Computed values

crystal	symmetry	system	method	remark	result
W₄TiN₅	P6̄m2, no. 187	-	DFT-r2SCAN	-	mean density of states in a window of roughly ±0.2 eV centred on E_F 0.381 states/eV per atom
TaTiN	P31m, no. 157	-	r2SCAN-L	-	mean density of states in a window of roughly ±0.2 eV centred on E_F 0.392 states/eV per atom
Y₅Zn	P4/mmm, no. 123	-	DFT-HSE06	-	mean density of states in a window of roughly ±0.2 eV centred on E_F 1.024 states/eV per atom
NbPt	P4/mmm	-	AM05	-	mean density of states in a window of roughly ±0.2 eV centred on E_F 0.592 states/eV per atom; average Fermi velocity 6.196 10⁵ m/s; isotropically averaged Drude plasma energy 6.690 eV; basal-plane Drude plasma energy ħω_p 6.866 eV; Drude plasma energy ħω_p along the c axis 6.323 eV; ⟨ρλ⟩ (orientational average) 8.065 10⁻¹⁶ Ω m²
Pt₇Ni	Fm3̄m, no. 225	ε_biax = +2% in the (001) plane	DFT-HSE06	-	mean density of states in a window of roughly ±0.2 eV centred on E_F 0.534 states/eV per atom; spin polarisation in the vicinity of the Fermi level -17.74 %; max. atomic spin moment m_s 1.466 μB; E_strained − E_unstrained -47.91 meV/atom; average in-plane stress (σ_xx + σ_yy)/2 (tensile > 0) 3.794 GPa
Ta₂Ge	I4/mmm, no. 139	-	rVV10	-	mean density of states in a window of roughly ±0.2 eV centred on E_F 0.482 states/eV per atom; average Fermi velocity 5.262 10⁵ m/s
MgRuPdIn	F4̄3m, no. 216	ε_biax = -2.4% in the (111) plane	optB88-vdW	-	mean density of states in a window of roughly ±0.2 eV centred on E_F 0.441 states/eV per atom; average Fermi velocity 5.291 10⁵ m/s; E_strained − E_unstrained 16.02 meV/atom; average in-plane stress (σ_xx + σ_yy)/2 (tensile > 0) -6.699 GPa
ordered In₀.₅Ga₀.₅Sb₀.₂₅As₀.₇₅	P3m1, no. 156	-	DFT (LDA)	-	mean density of states in a window of roughly ±0.2 eV centred on E_F 0.032 states/eV per atom
ordered Si₀.₅Ge₀.₁₂₅Sn₀.₃₇₅	Pmm2, no. 25	ε_biax = +0.8% in the (010) plane	DFT-r2SCAN	-	mean density of states in a window of roughly ±0.2 eV centred on E_F 0.019 states/eV per atom; E_strained − E_unstrained 1.552 meV/atom; average in-plane stress (σ_xx + σ_yy)/2 (tensile > 0) 1.191 GPa
iron monosilicide	P6/mmm, no. 191	in the unit cell of FeGe	HISS	-	mean density of states in a window of roughly ±0.2 eV centred on E_F 0.251 states/eV per atom; spin polarisation in the vicinity of the Fermi level 1.64 %; max. atomic spin moment m_s 2.988 μB
MgIn₈	I4/mmm, no. 139	-	PBEsol+D3(BJ)	doubtful	mean density of states in a window of roughly ±0.2 eV centred on E_F 0.384 states/eV per atom
BaAgO₂	P4/mmm, no. 123	-	WC	-	mean density of states in a window of roughly ±0.2 eV centred on E_F 0.198 states/eV per atom; average Fermi velocity 6.859 10⁵ m/s
Hf₄AlN₂Te	P6̄m2, no. 187	-	AM05	-	mean density of states in a window of roughly ±0.2 eV centred on E_F 0.403 states/eV per atom
SnPtS₄	P2/m, no. 10	-	WC	-	mean density of states in a window of roughly ±0.2 eV centred on E_F 0.121 states/eV per atom
Ti₂ZnGa₃	R3̄m, no. 166	-	DFT (LDA)	-	mean density of states in a window of roughly ±0.2 eV centred on E_F 0.629 states/eV per atom
In₂CO	R3̄m, no. 166	-	AM05	-	mean density of states in a window of roughly ±0.2 eV centred on E_F 0.122 states/eV per atom